Bi2Te3-type In2Te3, substitutional Se on the In site, 1 out of 14; r²SCAN+rVV10; DOS near EF (about ±0.4 eV) 0.232 states/eV per atom
IrO2 in Pa-3, P substituting for O, 1 in 16; r2SCAN; DOS near EF (about ±0.4 eV) 0.587 states/eV per atom
strontium ruthenium phosphide (SrRuP) in P4/nmm, no. 129; r²SCAN+rVV10; DOS near EF (about ±0.4 eV) 0.500 states/eV per atom
Pd4Ag3AuZn2 in Amm2; PBEsol; DOS near EF (about ±0.4 eV) 0.271 states/eV per atom; GH 49.34 GPa; Young's modulus (Voigt–Reuss–Hill average) 133.8 GPa; highest zone-center phonon frequency of the computed cell 228.4 cm^-1; Pd2Au2Zn–Pd2Ag2Zn mixing energy (I4/mmm endmembers as reference) -10.29 meV atom⁻¹; VRH Poisson's ratio 0.356
YPtAu2 intermetallic in I-4m2, no. 119; r²SCAN+SOC; DOS near EF (about ±0.4 eV) 0.327 states/eV per atom
MgAg3Ga3 intermetallic in R-3, no. 148, neutral Ag antisite on the Mg site, simulation box of 28 atoms; HSE06; DOS near EF (about ±0.4 eV) 0.211 states/eV per atom
CrPt3 intermetallic in I4/mmm, no. 139, neutral vacant Cr site, simulation box of 32 atoms; r2SCAN; DOS near EF (about ±0.4 eV) 1.033 states/eV per atom; spin polarization near the Fermi level 3.53 %; M_tot per cell 3.239 μB; maximum local spin moment 3.118 μB
cesium osmium oxide (Cs3OsO4) in I4/mmm, no. 139, neutral vacant Cs site (8-fold site), simulation box of 32 atoms; GAM; DOS near EF (about ±0.4 eV) 0.433 states/eV per atom; spin polarization near the Fermi level 62.85 %; M_tot per cell 2.998 μB; maximum local spin moment 0.453 μB
Sc6AlSn intermetallic in P4/mmm, no. 123, neutral Al antisite on the Sn site, simulation box of 32 atoms; PBEsol; DOS near EF (about ±0.4 eV) 1.373 states/eV per atom
V5Mo in Cmmm; PBEsol; DOS near EF (about ±0.4 eV) 1.364 states/eV per atom
YRhBi2 intermetallic in C2/m, no. 12; HSE06 (remark: doubtful: the cells may differ in a second way, such as a distortion that only some of them made, so their differences needn't come from the stated change); DOS near EF (about ±0.4 eV) 0.555 states/eV per atom
cobalt tungsten silicide (Co5WSi4) in P4/mmm, no. 123; r2SCAN; DOS near EF (about ±0.4 eV) 0.305 states/eV per atom; spin polarization near the Fermi level 28.97 %; maximum local spin moment 0.914 μB
Al2AsSb in C2/m, Ge substituting for Sb, 1 in 18; optPBE-vdW; DOS near EF (about ±0.4 eV) 0.374 states/eV per atom
Ti8Ta8C15N in Fmm2, no. 42; r2SCAN; DOS near EF (about ±0.4 eV) 0.269 states/eV per atom
HfTiMoNi intermetallic in F-43m, no. 216; r²SCAN+rVV10; DOS near EF (about ±0.4 eV) 0.570 states/eV per atom
Hf3PTe3 in P21/m, no. 11; r2SCAN; DOS near EF (about ±0.4 eV) 0.345 states/eV per atom